A (010)-oriented surface of MgCd2Zn2S5 (magnesium cadmium zinc sulfide) (Cm, #8) (3.9 Å thick film) was studied in r2SCAN meta-GGA, where its surface energy per unit area equals 0.43 J/m².
Within r2SCAN meta-GGA, Y3Sc3RhPb2 (P-62m) is found to have a crystal density of 6.636 g/cc, a mean nearest-neighbor separation of 2.991 Å, a cell parameter a of 7.890 Å, a c lattice constant of 4.266 Å and an average distance between Pb and its 9 nearest neighbours of 3.187 Å.
Within MACE-MPA-0 (machine-learned potential), a magnesium substitutional in gray tin (Sn) (1 out of 32) is found to have an energy of substitution of 0.22 eV.
Within r2SCAN meta-GGA, a neutral copper vacancy defect (site 1 of 3) in intermetallic CoNiCu3Al5 (P4mm, #99) (40-site supercell) is found to have an electronic DOS in a window of about ±0.4 eV centered on the Fermi energy of 0.218 states/eV per atom, a near-EF spin polarization of 8.70 %, a total magnetic moment per cell of 2.434 μ_B and a max. atomic spin moment ms of 0.842 μ_B.